{"formula": "Si(100)-(2×1):H,OH with one of each on every dimer and all OH along the same edge of the row", "case": "C atom (in a molecule with no bond to the surface; bonded to 3 H and Si; one of 6 alike) of intact adsorbed SiMe3(NHSiMe3), surface concentration Γ = 0.85 nm⁻²", "xc": "r2SCAN ΔSCF on r2SCAN+rVV10 geometries", "remark": "its lab check passed, but had no case like this; the surface is metastable, as it has a lower form", "C 1s core-level binding energy (CLBE, from the surface's pre-adsorption vacuum level, aligned to one measured peak) [eV]": 288.91}
{"formula": "YF3(010) surface with one added formula unit of YF3", "case": "reaction YCl2* + F* + SiCl4(g) → YCl3* + SiFCl3(g) at the added Y atom (originally bonded to 6 F), 1.66 nm² surface cell", "xc": "ωB97M-V//r2SCAN+rVV10", "remark": "not checked against measurements; a state may be metastable", "energy change on ligand uptake [eV]": -0.31}
{"formula": "B/P co-doped amorphous silica (3 B and 2 P per 14 Si, Si28B6P4O75 supercell)", "case": "reaction P=O + HCl → P(Cl)-OH of one molecule with one P=O bond, at one typical double bond, 1.45 Å long, between O bonded to 1 P in all and the attacked P, whose O ligands lie at 1.45, 1.56, 1.56 and 1.58 Å", "xc": "rev-vdW-DF2 on r2SCAN+rVV10 geometries", "remark": "barely checked against measurements; the glass is a bond-switching model; probably about 0.2 eV too low, to judge by coupled cluster on molecules; includes a lasting rearrangement of the glass", "ETS (vs. free gas + empty glass) [eV]": 0.86}
{"formula": "the transition state of the gas-phase ligand exchange Rh(C2H4)2(acac) + SiH3N(CH3)2 → Rh(N(CH3)2)(C2H4)2 + SiH3OC(CH3)(CHC(CH3)(O))", "case": "singlet path, step 1 of 2; acac: acetylacetonate", "xc": "ωB97X-D3(BJ)", "Si–O separation for the bond created by the reaction [Å]": 1.83, "Mayer bond order for the silicon–oxygen bond established in the course of the reaction": 0.66}